Calculated properties

formula  space group  method  E_vac − E_F [eV]
Ti4GeN3 (10-12)  P6_3/mmc  r²SCAN+rVV10  3.39